First-principles data

We ran HSE06 on CuAlSSe in I212121 and found that its calculated smallest direct gap is 2.668 eV.